Calculated properties

formula; theory; remark; result
lone Ru adatom on stepped Pt(111) at the B step (triangular microfacet); transition-state theory on RPBE with PBEsol's prefactor; the same calculation in r2SCAN+rVV10 missed its lab check on barriers; "adatom jump rate per path on the terrace at 25 °C 1e+09 s⁻¹; adatom jump rate per path on the terrace at 100 °C 5.1e+09 s⁻¹; adatom jump rate per path on the terrace at 250 °C 3.2e+10 s⁻¹; adatom jump rate per path on the terrace at 400 °C 8.6e+10 s⁻¹"
lone Cu adatom on stepped Rh(111) at the B step (triangular microfacet); transition-state theory on r²SCAN+rVV10 with PBEsol's prefactor; "this method missed its lab check on barriers; the slab's magnetism may be an artefact"; "adatom jump rate per path on the terrace at 25 °C 1.5e+10 s⁻¹; adatom jump rate per path on the terrace at 100 °C 4.1e+10 s⁻¹"